Simulation summary

## FeRuSi2 in #4
r2SCAN results
net magnetization: 0.00 μB/atom

## Ba2CaTeO6 in Fm-3m
r2SCAN results
E_hull (compound itself excluded from the hull): -93 meV atom⁻¹

## InHf2AsTe2 in P-3m1
r2SCAN+rVV10 results
shear modulus of elasticity: 26 GPa
tensile modulus: 67.2 GPa

## Cs3LaF6 in #206, compare: mixture
RPBE results
GGA-RPBE atomic volume: 30.70 A^3/atom
RPBE formation energy: -3.206 eV/atom

## Cs3SeS4 in #2
r2SCAN+rVV10 results
atomic volume: 35.1 A^3/atom

## monoclinic NbO(PO4) in P21/c, (001) surface
r2SCAN results
ionization energy: 7.50 eV

## ZrTi2O6 in #62
HSE06 results
net magnetization: 0.00 μB/atom

## Mn2Bi in #63
r2SCAN results
bulk modulus B_0: 31 GPa

## Cs5LaBi4Te10 in #63
HSE06 results
calculated band-gap energy (incl. SOC): 1.09 eV

## Sc3V2Si3 in #193
r2SCAN results
mean formation energy of a set of vacancies: 2.50 eV

## KSc24Te27 in #189
r2SCAN+rVV10 results
enthalpy of formation: -1.37 eV/atom

## Zr23O4N28 in #215, no spin
r2SCAN results
calculated smallest direct gap: 1.12 eV

## GaAsSe in #62
r2SCAN results
crystal density: 4.78 g/cm³
E_hull (compound itself excluded from the hull): -5 meV atom⁻¹
cohesion energy: 3.24 eV/atom

## Hf2TiO6 in #14
r2SCAN results
bulk modulus B_0: 150 GPa

## TiTa2Co2CuInSn2 in Imm2, (011) surface, no spin
r2SCAN results
remark: may be polar
surface formation energy: 2.20 J m-2

## OI-hafnium(IV) oxide
r2SCAN results
mean linear thermal expansion coefficient at 300 K within the full quasi-harmonic approximation (r2SCAN): 5.9 ppm/°C
fraction of the positive contribution to thermal expansion canceled by modes with negative Grüneisen parameters at 300 K (r2SCAN): 0.00 %
measured: HfO2 (monoclinic, P21/c): linear thermal expansion coefficient 5.8 10⁻⁶/K (polycrystal, 298 to 1573 K)

## CuSi2O5 in #12
r2SCAN+U+rVV10 results
atomic volume: 14.4 A^3/atom

## MoO2(TeO3) in #11
r2SCAN+rVV10 results
enthalpy of formation: -1.63 eV/atom

## Mn3Pt4Al in #123
r2SCAN results
crystal density: 13.82 g/cm³
E_hull (compound itself excluded from the hull): 1 meV atom⁻¹
cohesion energy: 5.35 eV/atom
DOS(E_F): 0.12 per eV per atom

## CuMg7Zn8Be15AlTe32 in P-42m
r2SCAN results
crystal density: 4.87 g/cm³
E_hull (compound itself excluded from the hull): 43 meV atom⁻¹
cohesion energy: 3.09 eV/atom

## Ti12V24CuC30 in #12, no spin
r2SCAN results
crystal density: 5.45 g/cm³
cohesion energy: 6.70 eV/atom
DOS(E_F): 0.251 per eV per atom

## Cs12Br13 in #10
HSE06 results
calculated bandgap: 3.14 eV

## HfSb6SiTe12 in #156
r2SCAN+rVV10 results
net magnetization: 0.00 μB/atom

## Nb3Cu2Bi2 in #139
r2SCAN results
atomic volume: 20.9 A^3/atom